Compound  System  Functional  Remark  Electron affinity (EA) [eV]
HfSSe  two-dimensional structure  r²SCAN  -  4.96
SnGeRhVTe6  two-dimensional structure, under an in-plane biaxial strain of +1.2%  PBEsol+U  doubtful  4.40
TiSSe  two-dimensional structure  GGA-PBEsol  doubtful  5.74
tin(II) sulfide  two-dimensional structure  LDA  -  3.41
Sc2Ge2Se5  two-dimensional structure, under an in-plane biaxial strain of +1%  r2SCAN+rVV10  -  4.91
CdSeMoO6  two-dimensional structure  rSCAN  -  5.19
Sn3S4Se2  two-dimensional structure, +0.75% in-plane uniaxial strain perpendicular to the shortest lattice vector  PBE+D3(BJ)  -  5.16
GeBiInTe4  two-dimensional structure  HSE06@PBE  doubtful  4.72
WS2  sheet, +1% biaxial strain in its plane  GGA-PBE  -  4.09
germanium(II) chloride  two-dimensional structure  GGA-PBE  -  4.50
WMoS3Se  sheet, +0.8% uniaxial strain in its plane, at right angles to a shortest lattice vector  GGA-PBEsol  doubtful  4.10
InS  sheet  GGA-PBEsol  -  4.49
Mo3SSe5  two-dimensional structure  GGA-PBEsol  doubtful  4.69
WMoS4  two-dimensional structure, using the WMoSe4 cell parameters  r²SCAN  -  4.88
germanium monosulfide  two-dimensional structure  GGA-PBE  -  3.34
In4TeSeS2  two-dimensional structure, -2% in-plane uniaxial strain perpendicular to the shortest lattice vector  HSE06@PBE  doubtful  4.15